{"compound": "L12 AuPd3", "method": "AM05", "density of states within about 0.2 eV of the Fermi level [states/eV per atom]": 1.346, "mean Fermi velocity [10⁵ m/s]": 2.848}
{"compound": "BaScO3", "space_group": "Pm-3m, No. 221", "method": "mBEEF", "density of states within about 0.2 eV of the Fermi level [states/eV per atom]": 1.130}
{"compound": "Ti4V2C3", "space_group": "P31m, No. 157", "method": "optB88-vdW", "density of states within about 0.2 eV of the Fermi level [states/eV per atom]": 1.062}
{"compound": "HfZr3Sn2N2", "space_group": "P3m1, No. 156", "method": "HISS", "density of states within about 0.2 eV of the Fermi level [states/eV per atom]": 0.338}
{"compound": "Sr2N2Cl", "space_group": "C2/c", "method": "DFT (LDA)", "density of states within about 0.2 eV of the Fermi level [states/eV per atom]": 0.460}
{"compound": "epsilon-dititanium nitride", "method": "hybrid DFT (HSE06)", "density of states within about 0.2 eV of the Fermi level [states/eV per atom]": 0.356}
{"compound": "BaGa", "space_group": "Imma, No. 74", "method": "WC", "density of states within about 0.2 eV of the Fermi level [states/eV per atom]": 0.705, "mean Fermi velocity [10⁵ m/s]": 4.032}
{"compound": "MgZr3Cu2NiAl2", "space_group": "Amm2, No. 38", "method": "r2SCAN+SOC", "density of states within about 0.2 eV of the Fermi level [states/eV per atom]": 0.602}
{"compound": "Au2InBS4", "space_group": "I-4, No. 82", "method": "DFT-PBEsol", "density of states within about 0.2 eV of the Fermi level [states/eV per atom]": 0.052}
{"compound": "Sc2Pb", "space_group": "P6_3/mmc, No. 194", "system": "on the lattice of Sc2Sn", "method": "r2SCAN-L", "density of states within about 0.2 eV of the Fermi level [states/eV per atom]": 1.598}
{"compound": "Y2CuZnAs2O2", "space_group": "P-4m2, No. 115", "method": "DFT (LDA)", "density of states within about 0.2 eV of the Fermi level [states/eV per atom]": 0.192}
{"compound": "Zr5Al2", "space_group": "C2/m", "system": "at 6 GPa", "method": "DFT-PBEsol", "density of states within about 0.2 eV of the Fermi level [states/eV per atom]": 0.843}